Calculated properties

PBEsol run on O diffusion along the Σ7 (0001) twist grain boundary in hcp Ru (remark: the same calculation in r2SCAN missed its lab check) finished: solute segregation energy from the preferred site in bulk ruthenium (negative for binding) = -1.31 eV
r2SCAN+rVV10//rev-vdW-DF2 run on HI(a) → H(a) + I(a) on the Mo(110) surface predosed with fluorine to a coverage of 10.7 atoms/nm², 1.12 nm² surface supercell (remark: the same calculation in rev-vdW-DF2 missed its lab check on clean surfaces' barriers; the layer has a lower arrangement that the search missed; the layer rearranges into a higher form than its reference, and a lower one may exist; any barrier to entering the layer is left out; the saddle is mainly another motion than the bond's breaking) finished: transition-state energy referenced to the vapor-phase reactant = -0.59 eV
r2SCAN molecular dynamics run on initially bare Cu(100), then modified (added Cl: 3.9 per nm²), recoil ejection of Cu from the surface, kick along the outward normal to the Cu atom, which has 8 Cu-Cu and 1 Cu-Cl bonds to the surface and lies 1.69 Å below the highest atom, 1.01 nm² cell at 0 K (remark: not checked against measurements) finished: estimated final outward KE of ejected Cu following a recoil of 5.417 eV = 0.03 eV, estimated final outward KE of ejected Cu following a recoil of 5.715 eV = 0.37 eV, estimated final outward KE of ejected Cu following a recoil of 6.438 eV = 1.12 eV
HSE06 ΔSCF on r2SCAN geometries run on amorphous form of In2O3, In atom (with a share of the trapped electrons; neighbours O at 2.10, 2.18 and 2.26 Å; nearest metal In at 2.85 Å; 2.63 Å from the defect) at interstitial H (charge -1; as a hydroxyl; nearest metals In at 2.6 Å, In at 2.7 Å, In at 2.8 Å, In at 3.5 Å and In at 3.6 Å) (remark: not checked against measurements; a learned potential made the glass; the structure isn't a minimum in HSE06; it may ionize in a larger cell; metals trap two of the electrons, and in HSE06 such forms are almost never as stable as charge +1; includes a lasting rearrangement of the glass; without the cell's charged background, about 0.2 eV higher per unit of positive charge) finished: ΔBE(In 3d) relative to the In mean in the defect-free film = -0.22 eV
HSE06 (relaxed in HSE06) run on interstitial O in amorphous In-Zn oxide (In:Zn = 1:1), mean over sites (remark: a learned potential made the glass; not checked against measurements; it may sooner change its charge at most sites; a lower hop is often missed; the sites that gave a value needn't be typical) finished: lowest single-hop barrier (charge -2, the spare oxide ion moves on) = 0.75 eV
r2SCAN+rVV10 run on H-covered Ge(111) with one adatom bound to each topmost Ge, etch step (*Ge)GeF3 + HF(g) → *GeH + GeF4(g) (HF breaking the last Ge-Ge back bond), 1.25 nm² supercell finished: length of the new germanium–hydrogen bond in the reaction product = 1.54 Å
G0W0@ωB97X-D3(BJ)//ωB97X-D3(BJ) run on gaseous GeCl2(OiPr), name: dichloro(isopropoxo)germanium (remark: not checked against measurements) finished: E_B of occupied level 13 (numbered from the HOMO, degenerate levels grouped) = 13.5 eV, E_B of occupied level 14 (numbered from the HOMO, degenerate levels grouped) = 13.8 eV, E_B of occupied level 15 (numbered from the HOMO, degenerate levels grouped) = 14.2 eV, E_B of occupied level 16 (numbered from the HOMO, degenerate levels grouped) = 14.2 eV, E_B of occupied level 17 (numbered from the HOMO, degenerate levels grouped) = 15.2 eV, E_B of occupied level 18 (numbered from the HOMO, degenerate levels grouped) = 15.4 eV
r2SCAN ΔSCF on HSE06 geometries run on non-crystalline ZrO2 layer over a non-crystalline SiO2 underlayer, O atom (bonded to 3 Zr at 1.96 to 2.18 Å; 3.3 Å from the defect's centre; 1.6 Å into the amorphous ZrO2 from the interface) at an O vacancy (charge +2; 2.8 Å into the amorphous ZrO2 from the interface) in a stack (remark: atoms' shifts narrowly missed their lab check; one small model of the interface; includes a wider rearrangement of the stack; atoms move off their sites) finished: O 1s CLS vs. the same atom with the defect absent = 0.96 eV
PBEsol on r2SCAN geometries run on RhSi in Pnma, Hf on Si's site (remark: not checked against measurements) finished: dissolution energy of Hf with elemental bulk Hf and Si as reference states = 1.55 eV
PBE0-D3(BJ)//ωB97X-D3(BJ) run on oxidative addition reaction Ir(CH2CHCH2)(CO)3 + CH4 → IrH(CH2CHCH2)(CH3)(CO)3 in the gas phase (remark: the same calculation in ωB97M-V missed its lab check on transition metals' reaction enthalpies) finished: enthalpy of reaction at 298 K = 74.2 kJ mol⁻¹
transition-state theory on r2SCAN+rVV10 run on β-Si3N4(0001) with 6.0 NH2 and 6.0 NH per nm², reaction N-H* + SiH3Cl → N-SiH3* + HCl (first ligand exchange), 1.50 nm² cell (remark: this method missed its lab check on barriers; the products lie above the transition state) finished: log_10 r for barrier crossing from the gas phase (r in s⁻¹ per unoccupied site, p = 1 Torr, T = 100 °C) = 1.2, log_10 r for barrier crossing from the gas phase (r in s⁻¹ per unoccupied site, p = 1 Torr, T = 200 °C) = 1.2, log_10 r for barrier crossing from the gas phase (r in s⁻¹ per unoccupied site, p = 1 Torr, T = 300 °C) = 1.1, log_10 r for barrier crossing from the gas phase (r in s⁻¹ per unoccupied site, p = 1 Torr, T = 400 °C) = 1.1, lg(k/s⁻¹) from an intermediate at 100 °C = 6.6, lg(k/s⁻¹) from an intermediate at 200 °C = 7.8
r2SCAN+rVV10 run on a shorted capacitor of wurtzite Al0.67Sc0.33N (0001) between Mo(110) electrodes, 8 cation planes thick, ordered alloy with zigzag chains of the rarer cation, bcc Mo strained to fit the film, abrupt single-domain model, with Pt in place of the metal of the electrode's first plane at its top interface, polarized toward the top interface (remark: the same calculation in HSE06 missed its lab check; an electrode reconstructed) finished: Φ_n (P pointing away from the interface) = 1.03 eV, E_C − E_F at the interface that the polarisation points towards = 1.61 eV, p-type SBH (polarization away from the interface) = 2.32 eV, hole barrier Φ_h at the interface with positive bound polarization charge = 1.75 eV
r2SCAN molecular dynamics run on α-cristobalite SiO2(101) with 4.9 single silanols per nm², then modified (added HCl: 1.2 per nm²), recoil ejection of H2O from the surface, kick along the outward normal to the group H2O as a whole, which has 1 O-Si bond to the surface and whose O lies 1.40 Å below the highest atom, 1.63 nm² cell at 0 K (remark: not checked against measurements) finished: estimated outward kinetic energy E_k retained by H2O after ejection by a recoil of 7.674 eV = 0.56 eV, estimated outward kinetic energy E_k retained by H2O after ejection by a recoil of 9.011 eV = 1.95 eV
r2SCAN+rVV10 run on 4-atom Au cluster on the hydroxylated m-HfO2 (-111) surface, with terminal and bridging OH coverages of 2.3 and 2.3 nm⁻², lowest-energy 3D or upright configuration finished: shortest Au-Au internuclear distance in the cluster = 2.50 Å, nearest-neighbour distance to surface O = 2.08 Å, Bader net charge on the supported cluster (positive = electron-deficient) = -0.17 e, sum of the Hirshfeld spin moments of the cluster atoms = 0.0 Bohr magnetons, adhesion energy relative to the free cluster frozen in its supported geometry (positive = bound) = 3.58 eV
r2SCAN ΔSCF on r2SCAN+rVV10 geometries run on clean anatase TiO2(101) surface, C atom (bonded to 2 H, C and Ga; one of 3 alike) of intact adsorbed GaEt3, 0.86 nm⁻² coverage (remark: not checked against measurements) finished: CLS of C 1s relative to C bonded to 2 H, C and Ga in triethylgallium vapour = -1.03 eV, initial-state contribution to ΔE_B(C 1s) relative to C bonded to 2 H, C and Ga in gas-phase Ga(C2H5)3 = 0.11 eV, final-state (screening) part of the C 1s shift (relative to C bonded to 2 H, C and Ga in gaseous GaEt3) = -1.14 eV
r2SCAN+rVV10//rev-vdW-DF2 run on atomic I adsorbed on Si-terminated CoSi2(111) precovered with 2.7 Me-amd per nm², 1.49 nm² cell, Me-amd: N,N'-dimethylacetamidinate (remark: the same calculation in rev-vdW-DF2 missed its lab check on clean surfaces; the layer rearranges into a lower form than its reference; the layer has a lower arrangement that the search missed; the clean surface's cell may differ in width) finished: change in adsorption energy relative to the clean surface (positive = weaker binding) = -0.21 eV